1. SrPtAl6 (P4/mmm): HSE03+SOC near-Fermi-level density of states (DOS, window half-width ≈ 0.4 eV) 0.263 states/eV per atom
2. L10 PtHg, (110) surface, 8.4 Å film: r2SCAN mean nearest-neighbor separation 2.809 Å, distance between the top and bottom atomic planes of the slab 6.867 Å, shortest nearest-neighbor distance 2.739 Å
3. InGeTe3 (P-31m), nanosheet, 4 layers: LDA CBM effective mass 0.07 m0
4. InCoF6 (R-3), substitutional Zn impurity at the In site (Zn_{In}), 1 in 4: PBEsol energy of substitution 2.08 eV
5. Mg2Nb2O7 (C2/m), (110) surface, 15.5 Å film: HSE06 calculated direct gap E_g,dir 4.735 eV
6. ordered Ga0.5Al0.5Sb (Pmn21), (100) surface, 8.7 Å film: HSEsol+SOC conduction band minimum below the vacuum level 3.76 eV
7. TaSi7C8 (R3m): BLYP near-Fermi-level density of states (DOS, window half-width ≈ 0.4 eV) 0.138 states/eV per atom
8. Zn2CrAl3O8 (R-3m), substitutional Co impurity at the Cr site (Co_{Cr}), 1 in 4: r²SCAN+rVV10 (remark: doubtful: the run may have ended in a false, metastable or unconverged electronic or spin state) net magnetic moment of the simulation cell (spin only) 13 μB, max. atomic spin moment m_s 3.060 μB
9. SrCuMnSe3 (Cmcm): PBEsol polycrystalline longitudinal sound velocity 3.893 km s⁻¹, polycrystalline transverse sound velocity 2.003 km s⁻¹, Debye temperature (elastic) 243.7 K
10. nickel disilicide (I4/mmm), substitutional Au impurity at the Ni site (Au_{Ni}), under -0.75% of biaxial strain in the (001) plane, 25% Au: PBEsol near-Fermi-level density of states (DOS, window half-width ≈ 0.4 eV) 0.347 states/eV per atom
11. La2Mn2CGe2 (C2/m), neutral Ge vacancy (V_{Ge}), 28-atom cell: r2SCAN near-Fermi-level density of states (DOS, window half-width ≈ 0.4 eV) 0.683 states/eV per atom, electron spin polarization in an energy window around E_F -7.81 %, net magnetic moment of the simulation cell (spin only) 26.92 μB, max. atomic spin moment m_s 3.301 μB
12. PbCdSnTe3 (P1), neutral Cd vacancy (V_{Cd}) (site 1 of 2), 36-atom cell: LDA calculated HOMO-LUMO energy gap ΔE_HL 0.000 eV
13. BaSn2Te3 (P-3m1), (10-10) surface, 15.9 Å film: r2SCAN conduction band minimum below the vacuum level 3.77 eV
14. AlSi2O6 (C222), neutral Al vacancy (V_{Al}), 36-atom cell, from the pure elements: BLYP (remark: doubtful: it includes the strain energy of another functional's geometry) energy of formation 14.65 eV
15. Ti3IrCo2 (P-3m1): HSEsol magnetization M 0.44 μ_B/atom
16. Hf2TaPt9 (P4/mmm), substitutional Ti impurity at the Hf site (Ti_{Hf}), 1 in 4: r2SCAN near-Fermi-level density of states (DOS, window half-width ≈ 0.4 eV) 0.560 states/eV per atom, electron spin polarization in an energy window around E_F 19.74 %, max. atomic spin moment m_s 0.734 μB
17. Hf6CN (P-31c): PBEsol near-Fermi-level density of states (DOS, window half-width ≈ 0.4 eV) 0.743 states/eV per atom, modulus of rigidity (Hill average) 75.24 GPa, VRH Young's modulus 194.0 GPa, second-order elastic constant C11 248.6 GPa, second-order elastic constant C12 109.3 GPa, second-order elastic constant C13 97.63 GPa
18. CrTi2TaN4 (P2/m): r2SCAN magnetization M 0.27 μ_B/atom
19. Zr5Te6 (P-3m1), Ru substituting for Zr (site 1 of 4), 1 in 15: PBEsol energy of substitution 3.51 eV
20. La4SbTe7 (P-4m2): HSE06 (remark: doubtful) near-Fermi-level density of states (DOS, window half-width ≈ 0.4 eV) 0.154 states/eV per atom
21. BaAg2InSe4 (I-42m), neutral Se vacancy, 32-atom cell, from the pure elements: r²SCAN+SOC (remark: doubtful: it includes the strain energy of another functional's geometry) energy of formation 1.11 eV
22. CaLa5Au6 (Immm), (001) surface, 15.7 Å film: MS1 (remark: doubtful: it includes the strain energy of another functional's geometry) surface energy per unit area 0.73 J/m2
23. CsRbAuCl (R3m), Sr substituting for Rb, 1 in 7: r2SCAN calculated largest gap near E_F 2.935 eV, calculated HOMO-LUMO energy gap ΔE_HL 0.000 eV
24. Sc6IrAg5 (C2/m), neutral Ag vacancy (site 1 of 3), 36-atom cell, from the pure elements: r²SCAN+rVV10 (remark: doubtful: it includes the strain energy of another functional's geometry) energy of formation 1.12 eV